## free-standing HfO2 slab (parent phase: polar orthorhombic Pca21, orientation: (011), cation layers: 4), polar axis c, with 1 × (OH⁻ added on the positive face and H⁺ added on the negative face) per 37 Å² cell
LDA on r2SCAN+rVV10 geometries results
remark: not checked against measurements; sensitive to the arrangement of H
vacuum level of the positively polarized surface relative to the negatively polarized surface: 0.99 eV

## free-standing ZrO2 slab (parent phase: polar orthorhombic Pca21, orientation: (011), cation layers: 8), polar axis c, at -1.5% biaxial strain, with 1 × (OH⁻ added on the positive face and H⁺ added on the negative face) per 37 Å² cell
r2SCAN+rVV10 results
remark: not checked against measurements; sensitive to the arrangement of H
vacuum level of the positively polarized surface relative to the negatively polarized surface: 0.88 eV

## a free-standing (001) film of 6 cation layers cut from polar orthorhombic (Pca21) Hf0.5Zr0.5O2, polar axis c, Hf and Zr in alternate planes, with 2 HCl taken up on each face per 26 Å² cell, faces named by its polarization as cut
LDA on r2SCAN+rVV10 geometries results
remark: not checked against measurements; the film left that phase as it relaxed, and what it became depends on the search; sensitive to the arrangement of H
vacuum level of the positively polarized surface relative to the negatively polarized surface: 0.00 eV